{"formula": "LaTe3S", "sg": "P21/m", "case": "spin polarisation off", "xc": "r2SCAN+rVV10", "density [g/cm^3]": 6.12, "cohesive energy [eV atom⁻¹]": 4.13, "DOS at E_F [per eV per atom]": 0.216}
{"formula": "beta-PbO", "sg": "Pbcm", "lab value": "density = 9.56 g/cm³ (massicot (β), synthetic), cohesive energy = 3.4134 eV per atom (yellow, 0 K)", "xc": "r2SCAN", "density [g/cm^3]": 9.04, "formation energy with respect to competing phases [meV atom⁻¹]": 11, "cohesive energy [eV atom⁻¹]": 4.07}
{"formula": "ZrCuSiAs", "sg": "P4/nmm", "xc": "r2SCAN", "density [g/cm^3]": 6.63, "formation energy with respect to competing phases [meV atom⁻¹]": 13, "cohesive energy [eV atom⁻¹]": 4.95, "DOS at E_F [per eV per atom]": 0.15}
{"formula": "ThPo5", "sg": "Cmcm", "xc": "r2SCAN+D4", "density [g/cm^3]": 8.40, "formation energy with respect to competing phases [meV atom⁻¹]": 40, "DOS at E_F [per eV per atom]": 0.04}